First-principles data

DD-r2SCANH with spin-orbit coupling run on As1 O4 V1 (space group #60) finished: DD-r²SCANH direct–fundamental gap difference Eg,dir − Eg = 0.02 eV